Computed values

bare NiAl (110) substrate, surface Ni atom (bonded to 6 Al and 4 Ni, and to I of the adsorbate; 0.1 Å below the adsorbate-free surface's top heavy atom; one of 2 alike) beside reacted HI (split into I (on Al and Ni) and H (on Ni)), at a coverage of 1.08/nm² by PBEsol ΔSCF on r²SCAN+rVV10 geometries (remark: its lab check passed, but had no case like this; other products may be lower) -> Ni 2p3/2 BE (vs. EF, one-point calibration to experiment) 852.61 eV, Ni 2p3/2 core-level shift with respect to the substrate line -0.26 eV
bare NiSi(010), in the setting Pnma, whose b is the shortest axis, surface Ni atom (bonded to 5 Si, and to Ga of the adsorbate; 0.1 Å below the adsorbate-free surface's top heavy atom) beside intact adsorbed GaMe3, coverage 0.89 per nm² by r²SCAN ΔSCF on r²SCAN+rVV10 geometries (remark: its lab check passed, but had no case like this; the thin slab distorts; the surface is metastable, as it has a lower form; its calibration, in a metal, may not carry over; at best metastable, as a reacted form is lower) -> Ni 2p3/2 BE (vs. EF, one-point calibration to experiment) 853.15 eV